DFT results

Task: estimate the HSE result for half-Heusler ScPdSb in F-43m (remark: without LO-TO splitting).
Answer: maximum zone-center phonon frequency (no LO-TO splitting) 216 cm^-1

Q: What does r²SCAN+D3(BJ) give for LiBiOSe in P4/nmm (-1.5% biaxial strain in the (001) plane) (remark: without LO-TO splitting)?
A: The maximum zone-center phonon frequency (no LO-TO splitting) is 497 cm^-1.

Q: What does DFT-LDA give for Hf3SnO8 in P-43m (remark: without LO-TO splitting)?
A: The maximum zone-center phonon frequency (no LO-TO splitting) is 723 cm^-1.

Task: estimate the PET-MAD-S 1.6 (machine-learned potential) result for Al2B5N6P in R3m (remark: without LO-TO splitting).
Answer: maximum zone-center phonon frequency (no LO-TO splitting) 1211 cm^-1

Q: What does SevenNet-0 (machine-learned potential) give for Sr2CaZn3 in P4/mmm (remark: without LO-TO splitting)?
A: The maximum zone-center phonon frequency (no LO-TO splitting) is 147 cm^-1.

Task: estimate the rVV10 result for 1T-tin diselenide in P-3m1 (at 2 GPa) (remark: without LO-TO splitting).
Answer: maximum zone-center phonon frequency (no LO-TO splitting) 224 cm^-1

Q: What does MACE-MPA-0 (machine-learned potential) give for RbCeS2 in R-3m (+1.2% uniaxial strain along [1-100]) (remark: without LO-TO splitting)?
A: The maximum zone-center phonon frequency (no LO-TO splitting) is 228 cm^-1.

Task: estimate the r²SCAN result for D03 Fe3Ge (+1.2% uniaxial strain along [111]) (remark: without LO-TO splitting).
Answer: maximum zone-center phonon frequency (no LO-TO splitting) 284 cm^-1

Task: estimate the GGA-PBEsol result for IrCu2Al in P2/m (remark: without LO-TO splitting).
Answer: maximum zone-center phonon frequency (no LO-TO splitting) 361 cm^-1

Task: estimate the HSE12s result for diindium pentatelluride in I4/m (-4.5% biaxial strain in the (001) plane, other dimensions held) (remark: without LO-TO splitting).
Answer: maximum zone-center phonon frequency (no LO-TO splitting) 201 cm^-1

Task: estimate the PET-OMat-S+D3(BJ) (machine-learned potential) result for Li2CdGeSe2Te2 in Fmm2 (+2% biaxial strain in the (010) plane) (remark: without LO-TO splitting).
Answer: maximum zone-center phonon frequency (no LO-TO splitting) 387 cm^-1

Task: estimate the GGA-PBEsol result for Sc4AsSb2Bi in P2/m (-2.4% biaxial strain in the (001) plane) (remark: without LO-TO splitting).
Answer: maximum zone-center phonon frequency (no LO-TO splitting) 266 cm^-1

Task: estimate the BEEF-vdW result for Pb2SnSSe2 in P-3m1 (-1% biaxial strain in the (10-10) plane) (remark: without LO-TO splitting).
Answer: maximum zone-center phonon frequency (no LO-TO splitting) 196 cm^-1

Task: estimate the GGA-PBEsol result for Mo3Rh2Pt in P4/mmm (remark: without LO-TO splitting).
Answer: maximum zone-center phonon frequency (no LO-TO splitting) 239 cm^-1

Q: What does GAM give for Pb4SnS4Se in R-3m (+2% biaxial strain in the (0001) plane) (remark: without LO-TO splitting)?
A: The maximum zone-center phonon frequency (no LO-TO splitting) is 208 cm^-1.

Q: What does GGA-PBEsol give for MgAg2Al2 in C2/m (at 4.5 GPa) (remark: without LO-TO splitting)?
A: The maximum zone-center phonon frequency (no LO-TO splitting) is 363 cm^-1.

Q: What does PET-OMAD-S (machine-learned potential) give for HfTiGaC in P-3m1 (remark: without LO-TO splitting)?
A: The maximum zone-center phonon frequency (no LO-TO splitting) is 636 cm^-1.

Task: estimate the GGA-PBEsol result for orthorhombic ruthenium diboride (+1% biaxial strain in the (100) plane, other dimensions held) (remark: without LO-TO splitting).
Answer: maximum zone-center phonon frequency (no LO-TO splitting) 818 cm^-1

Task: estimate the GGA-PBEsol result for Hf3Ti2In in Cmmm (remark: without LO-TO splitting).
Answer: maximum zone-center phonon frequency (no LO-TO splitting) 220 cm^-1

Q: What does r²SCAN give for LuCuGe in P63mc (remark: without LO-TO splitting)?
A: The maximum zone-center phonon frequency (no LO-TO splitting) is 225 cm^-1.

Task: estimate the GGA-PBEsol result for As4Te3 in R-3m (remark: without LO-TO splitting).
Answer: maximum zone-center phonon frequency (no LO-TO splitting) 217 cm^-1

Q: What does HSE give for Zn4S3Se in P-4m2 (at 4 GPa) (remark: without LO-TO splitting)?
A: The maximum zone-center phonon frequency (no LO-TO splitting) is 348 cm^-1.

Task: estimate the MACE-MPA-0 (machine-learned potential) result for LaCo2Ag in P4/mmm (remark: without LO-TO splitting).
Answer: maximum zone-center phonon frequency (no LO-TO splitting) 177 cm^-1

Q: What does r²SCAN+D3(BJ) give for Re4S5Se3 in P3m1 (remark: without LO-TO splitting)?
A: The maximum zone-center phonon frequency (no LO-TO splitting) is 385 cm^-1.

Q: What does HSE give for YNi3Mn2 in P6/mmm (remark: without LO-TO splitting)?
A: The maximum zone-center phonon frequency (no LO-TO splitting) is 293 cm^-1.

Q: What does HSE give for Ga2PN in P4/mmm (-1.2% biaxial strain in the (001) plane) (remark: without LO-TO splitting)?
A: The maximum zone-center phonon frequency (no LO-TO splitting) is 369 cm^-1.

Q: What does GGA-PBEsol give for WPt3 in Pmmm (remark: without LO-TO splitting)?
A: The maximum zone-center phonon frequency (no LO-TO splitting) is 201 cm^-1.

Q: What does SevenNet-0 (machine-learned potential) give for InGa2AlSb2As2 in Cm (remark: without LO-TO splitting)?
A: The maximum zone-center phonon frequency (no LO-TO splitting) is 296 cm^-1.

Q: What does HSE06+D3 give for Au2Ga2Se3S in Pm (remark: without LO-TO splitting)?
A: The maximum zone-center phonon frequency (no LO-TO splitting) is 364 cm^-1.

Task: estimate the WC result for copper(III) fluoride in R-3c (-2.4% biaxial strain in the (10-10) plane) (remark: without LO-TO splitting).
Answer: maximum zone-center phonon frequency (no LO-TO splitting) 566 cm^-1

Task: estimate the SevenNet-0 (machine-learned potential) result for MnGa2S4 in I-4 (+1.5% biaxial strain in the (001) plane) (remark: without LO-TO splitting).
Answer: maximum zone-center phonon frequency (no LO-TO splitting) 315 cm^-1

Q: What does r²SCAN give for SrMgZnN2 in I4mm (remark: without LO-TO splitting)?
A: The maximum zone-center phonon frequency (no LO-TO splitting) is 741 cm^-1.